Simulation summary

Task: estimate the r²SCAN result for YGaMoO6 [#33].
Answer: net spin moment 0.00 μB per atom